| crystal | space group | system | method | remark | result |
|---|---|---|---|---|---|
| GaN | - | Ge replacing Ga complexed with an interstitial H atom, total magnetic moment 1 μB for q = +1 and 0 μB for q = 0, metastable configuration at q = +1 | DD-r2SCAN | one charge is never the lowest (negative U); the pair isn't bound at some charges | transition level above valence band (+1/0) 1.52 eV; transition level below conduction band (+1/0) 2.17 eV |
| interstitial Zr inside the layer in free-standing monolayer 1T-ZrSe2 | - | - | r2SCAN+rVV10 | a shallow level, mostly set by the cell's size; depends on the cell's size; the same atoms are lower as another defect; such values missed their lab check | transition level above valence band (+1/0) 0.71 eV; transition level below conduction band (+1/0) 0.13 eV; transition level relative to the vacuum level (+1/0) -5.28 eV |
| vanadium on W's site in free-standing monolayer WSSe (Janus 2H) | - | - | r2SCAN+rVV10 + spin-orbit coupling | a carrier spreads over the cell; such values missed their lab check | transition level above valence band (0/-1) 0.42 eV; transition level below conduction band (0/-1) 1.16 eV; transition level relative to the vacuum level (0/-1) -5.01 eV |
| GeSi3 | P-4m2 | Zn on Ge's site, an ordered alloy | r2SCAN with HSE06 band edges | this method missed its lab check | transition level above valence band (-1/-2) 0.46 eV; transition level below conduction band (-1/-2) 0.47 eV |